First-principles data

Al2O3(0001) (α phase, bare surface), top Al atom (originally bonded to 3 O) carrying 2 SCH3 (the surface has 2 H on its O atoms), A = 1.37 nm² per surface cell by r2SCAN+rVV10 -> Al Bader charge 2.50 e, total Bader charge of the ligands -1.57 e, outward atomic displacement of Al 1.01 Å, shortest bond distance from the Al atom to the surface 1.76 Å, remaining surface coordination of the Al atom, ligands excluded 3
α-AlF3(01-12) at its fivefold site, top Al atom (originally bonded to 5 F) carrying 1 NMe2 (the surface has 1 F fewer), 1.92 nm² cell by r2SCAN+rVV10 (remark: a state may be metastable) -> Al Bader charge 2.63 e, total Bader charge of the ligands -0.74 e, outward atomic displacement of Al 0.20 Å, shortest bond distance from the Al atom to the surface 1.79 Å, remaining surface coordination of the Al atom, ligands excluded 5